First-principles data

formula  system  method  remark  result
C at the Σ9 (114)[1-10] symmetric tilt grain boundary in bcc Mo  interstitial site, solute coverage 4.75 atoms/nm²  r2SCAN + Landauer transport  this method missed its lab check on pure metals' clean boundaries  specific resistance added to the clean boundary's 0.237 fΩ m²; specific resistance 1.13 fΩ m²; mean electron reflection probability 58.1 %; Landauer conductance per area 0.5151 ×10¹⁵ S/m²
fcc Cu Σ5(001) twist GB with Mg solute  replacing Cu, 3.13 solute atoms per nm²  PBEsol + Landauer transport  the same calculation in r2SCAN missed its lab check on pure metals' clean boundaries; may not be converged  specific resistance added to the clean boundary's 0.025 fΩ m²; specific resistance 0.185 fΩ m²; mean electron reflection probability 17.1 %; Landauer conductance per area 0.9211 ×10¹⁵ S/m²
O impurity at an interstitial site in the Σ75 asymmetric GB of fcc Rh, θ = 52.2°, (3 -4 0)/(2 -11 10)  number 148 of 164 candidate sites, most stable first, ranked by a machine-learned force field, solute areal density 0.92 nm⁻²  r2SCAN + Landauer transport  this method missed its lab check on pure metals' clean boundaries  specific resistance added to the clean boundary's 0.038 fΩ m²; specific resistance 0.452 fΩ m²; mean electron reflection probability (incident from the (3 -4 0) grain) 51.5 %; mean electron reflection probability (incident from the (2 -11 10) grain) 51.0 %; Landauer conductance per area 1.135 ×10¹⁵ S/m²
substitutional Cl (Si site) at the (111) twin boundary of NiSi in the MnP structure  segregant areal density 0.88 nm^-2  LAK + Landauer transport  the same calculation in r2SCAN missed its lab check on pure metals' clean boundaries; may not be converged  specific resistance added to the clean boundary's 0.18 fΩ m²; specific resistance 1.81 fΩ m²; mean electron reflection probability 52.3 %; Landauer conductance per area 0.2892 ×10¹⁵ S/m²